Computed values

formula  case  functional  remark  transition-state Zr–Cl distance (reacting atoms) [Å]  transition-state Zr–Ti distance (reacting atoms) [Å]  transition-state Cl–Ti distance (reacting atoms) [Å]
TiN(100) (clean surface)  reaction ZrCl4 → ZrCl3* + Cl* at a full inhibitor layer of butanethiol (bound by BuSH → C4H9S* + ½ H2; 5.6 per nm²), less one molecule per cell,, 1.78 nm² cell  r²SCAN+rVV10  an unconfirmed saddle; the inhibitors move aside, over an unknown barrier; the reference layer relaxed to a lower form  3.20  3.04  3.57